First-principles data

isolated neutral Ga–Tl atom pair, collision: head-on, energy: CM frame, electronic state: lowest found | scalar-relativistic PBE0 (remark: not checked against measurements; lacks spin-orbit coupling, which matters here) | internuclear separation at closest approach for E = 1 eV: 2.034 Å | internuclear separation at closest approach for E = 3 eV: 1.896 Å | internuclear separation at closest approach for E = 10 eV: 1.672 Å | internuclear separation at closest approach for E = 30 eV: 1.431 Å | internuclear separation at closest approach for E = 100 eV: 1.162 Å
reaction Ir(cyclo[CH2CHCHCHCHCH])(MeCp)* → Ir(MeCp)* + cyclo[CH2CHCHCHCHCH]* on Ir(111) | RPBE//rev-vdW-DF2 (remark: the barrier may be far too high, as the path may not begin at the reactant's lowest pose) | reaction barrier measured from the adsorbed reactant: 0.23 eV
amorphous MoO3 surface bearing 4.1 OH groups per square nanometer, a model of the native oxide on Mo metal, reaction RuO4 → RuO4 (which only trades O with the surface, and is left with no bond to it), lateral cell area 1.46 nm², under 10 Pa of gas | transition-state theory on optB88-vdW//r2SCAN+rVV10 (remark: r2SCAN+rVV10 missed its lab check on sticking probabilities; a product has no bond to the surface, and might desorb; an upper limit; from a constrained structure, not a true saddle; one patch of a glass that a learned potential made; with estimated vibrations) | log10 of the backward rate constant (s⁻¹) at 250 °C: 2.3
a free-standing (11-20) film of 10 cation layers cut from α (corundum, R-3c) Al2O3, indexed on a 4.8 × 4.8 × 13.0 Å cell, bare | r2SCAN+rVV10 (remark: not checked against measurements) | average Bader charge per cation in cation layer 1 from each surface, both sides averaged: 2.50 e | average Bader charge per cation in cation layer 2 from each surface, both sides averaged: 2.52 e | average Bader charge per cation in cation layer 3 from each surface, both sides averaged: 2.52 e | average Bader charge per cation in cation layer 4 from each surface, both sides averaged: 2.52 e | average Bader charge per cation in cation layer 5 from each surface, both sides averaged: 2.52 e
monoclinic HfO2, Sn dopant on a Hf site, total magnetic moment 1 μB for q = +1 and 0 μB for q = 0 | HSE06 (remark: such energies were too low in their lab check) | vertical transition energy for radiative electron capture, initial charge state +1: 4.33 eV
gas-phase dissociative ionization e⁻ + WCpH → WCp⁺ + H + 2 e⁻ | PBE0-D3(BJ)//ωB97X-D3(BJ) (remark: not checked against measurements; a ground state's spin is unsure) | thermodynamic threshold energy at 0 K: 9.66 eV
•Ga≡N3 defect near the interface of Si3N4 on polar-face GaN, 0.6 Å into the GaN from interface 1, the Ga face, (0001), of GaN against Si3N4, total charge 0, reaction: Ga-H + H′2 → Ga-H′ + HH′ | r2SCAN + harmonic transition-state theory (remark: one path at one site in one model; only H's modes are counted; no tunnelling; not checked against measurements) | hydrogen/deuterium rate ratio of the forward reaction at 125 °C: 2.0 | hydrogen/deuterium rate ratio of the forward reaction at 400 °C: 1.7 | KIE (kH/kD) of the reverse reaction at 125 °C: 2.0 | KIE (kH/kD) of the reverse reaction at 400 °C: 1.7
gas-phase reaction Mo(OH)5 → Mo(OH)4 + OH | ωB97M(2)//PBE0-D3(BJ) (remark: not checked against measurements) | bond dissociation enthalpy, ΔH_298: 362.7 kJ/mol
TiSi2(0 0 1) surface (space group No. 70), axes: 4.8 × 8.3 × 8.5 Å | optB88-vdW//rev-vdW-DF2 (remark: not checked against measurements; in this method the crystal is unstable against its neighbouring phases) | specific surface energy: 2.0 J m-2
wet-etch step in which HF in water breaks the Si-O bond of the SiO2 cluster model Si(OSiH3)F2-OSiH3, 6 added explicit waters, c(etchant) = 1 mol/L, along the associative path | ωB97M-V/C-PCM//B3LYP-D4 (remark: this method missed its lab check) | Gibbs energy change ΔG for forming the prereaction complex from the separated reactants at 25 °C: 48.0 kJ/mol | Gibbs energy of activation Δ‡G for TS1 measured from the isolated reactants (formation of the Si-F bond, 25 °C): 51.2 kJ/mol | Gibbs free energy of the first intermediate (adduct) relative to the separated reactants at 25 °C: 19.4 kJ/mol | Gibbs free energy of TS2 (Si–O bond formation) relative to the separated reactants at 25 °C: 52.3 kJ/mol | Gibbs free energy of the second intermediate (adduct) relative to the separated reactants at 25 °C: 43.8 kJ/mol | ΔG(separated reactants → H-transfer TS3) at 25 °C: 61.4 kJ/mol
amorphous SiO2 with 4.1 OH per nm², reaction [C2H3O2]* + Mo(PhEt)2 → [C2H3O2]Mo(PhEt)* + PhEt (Mo(PhEt)2 = bis(ethylbenzene)molybdenum) at a full inhibitor layer of acetic acid (bound by AcOH + OH* → C2H3O2* + H2O; 3.4 per nm²), 1.45 nm² cell | r2SCAN+rVV10 (remark: not checked against measurements; from a constrained structure, not a true saddle; one patch of a glass that a learned potential made; the slab has a lower form) | ΔETS (vs. separated reactants): 1.37 eV | ETS − EIS, with the adsorbed state as initial state (IS): 2.07 eV
Si dangling bond back-bonded to three O atoms near the Si(001)/SiO2 interface, model 3, 3.6 Å into the amorphous SiO2 from interface 2, total charge 0, reaction: Si• + HCl → Si-Cl + H | HSE06 + transition-state theory with a kT/h prefactor (remark: one path at one site in one model; the released atom ends up bonded, not free; not checked against measurements) | log10 of the ZPE-corrected forward rate constant in s⁻¹ at 125 °C: 6.9 | log10 of the ZPE-corrected forward rate constant in s⁻¹ at 400 °C: 9.6
interstitial Bi in amorphous Si3N4, charge state +2, EF at midgap, averaged over the lowest-energy site of each cell | HSE06 on r2SCAN geometries (remark: not checked against measurements; a learned potential made the glass; the guest binds to a flaw of the glass in some cells) | solution energy relative to an isolated Bi atom: 1.74 eV
Ta-site W in amorphous Ru37Ta37N26, mean of the per-site values | r²SCAN (remark: not checked against measurements; a learned potential made the glass; only 2 sites gave a value; sites were chosen for an easy hop of the host's atom) | barrier to jump into a neighbouring Ta vacancy: 1.67 eV
isolated W_ad on θ-TaN(0001) (clean, Ta termination) | r2SCAN+rVV10 (remark: this method missed its lab check on metal adatoms; the program warned about an electronic state; the slab's magnetism may be an artefact) | adatom binding energy relative to the free atom (negative = bound): -6.482 eV
a Si dangling bond (backed by three Si) near the interface of HfSiO4 on Si(001), 0.5 Å into the Si from interface 2, the lower (001) face of Si against HfSiO4, total charge 0, reaction: Si-H → bare Si + H in a nearby bond | r²SCAN (remark: one path at one site in one model; only H's modes are counted; the same calculation in HSE06 missed its lab check) | ZPE correction to the forward barrier (H): -0.056 eV | ΔZPE of the forward barrier for D: -0.040 eV | ZPVE correction to the reverse reaction barrier with H: -0.060 eV | zero-point energy correction to the reverse barrier for deuterium: -0.042 eV | ΔE_ZPE (reaction, H): 0.003 eV | ΔZPE of reaction for D: 0.002 eV